1. La3AgSiS7 in P63, neutral La self-interstitial, vs. pure elements, 24 atoms/cell: r2SCAN meta-GGA formation energy 1.2 eV
2. BiCuSeO in P4/nmm, neutral Bi-on-Cu antisite, vs. pure elements, 32 atoms/cell: SevenNet-0 (machine-learned potential) formation energy 1.5 eV
3. TaNb3C3 in R3m, neutral C vacancy (site 1 of 3), (0001) biaxial strain ε = +1.5% (indexed on the ordered crystal's axes), 28 atoms per cell, elemental reference states: PET-OMat-S (machine-learned potential) formation energy 1.5 eV
4. C14 HfAl2 in P63/mmc, neutral interstitial B atom, 36-atom host supercell, Al-rich regime: r2SCAN meta-GGA formation energy 2.4 eV
5. L12 MnZn3 in Pm-3m, neutral O interstitial, 32-atom cell, Mn-rich: vdW-DF-C09 (remark: not the ground state; doubtful: it includes the strain energy of another functional's geometry) formation energy -2.0 eV
6. GaIn2AsSb2 in P3m1, neutral In vacancy (next to 3 As and 1 Sb), vs. pure elements, 24 atoms/cell: GGA-PBE formation energy 2.6 eV
7. Ag9Ga2Sn in P-3, neutral interstitial O atom, vs. pure elements, 36 atoms/cell: GGA-PBEsol formation energy -0.8 eV
8. Ga2Al2SiO8 in C2/m, neutral interstitial Li atom, vs. pure elements, 39 atoms/cell: optB88-vdW (remark: doubtful: it includes the strain energy of another functional's geometry) formation energy 0.3 eV
9. SnSi5C6 in P3m1, neutral Si vacancy (site 3 of 5), vs. pure elements, 48 atoms/cell: MACE-MPA-0 (machine-learned potential) formation energy 5.6 eV
10. Ti3VO8 in C2/m, neutral O vacancy (site 1 of 3), 36-atom cell, from the pure elements: GGA-PBEsol formation energy 4.4 eV
11. In2GaAlO6 in Cm, neutral Al-on-In antisite (7-fold site), 30-atom cell, from the pure elements: DFT-LDA (remark: doubtful: it includes the strain energy of another functional's geometry) formation energy -3.4 eV
12. GaAl2As3 in Imm2, neutral interstitial Li atom, vs. pure elements, 30 atoms/cell: GGA-PBEsol formation energy 0.3 eV
13. ordered Ge0.1Si0.9 in Cm, neutral Ge-on-Si antisite (site 2 of 9), 30-atom host supercell, Ge-rich regime: GGA-PBEsol formation energy 0.0 eV
14. SiO2 (silicon(IV) oxide) in P1, neutral O vacancy (site 3 of 8), 24-atom host supercell, O-rich regime: GGA-PBE (remark: doubtful: it includes the strain energy of another functional's geometry) formation energy 5.4 eV
15. MgZn5O6 in R3, neutral O vacancy (site 4 of 4), vs. pure elements, 24 atoms/cell: MACE-MPA-0 (machine-learned potential) formation energy 4.3 eV
16. TiNbW2Al12 in I4/mmm, neutral Ti-on-W antisite, vs. pure elements, 32 atoms/cell: PET-OMAD-S (machine-learned potential) formation energy -1.2 eV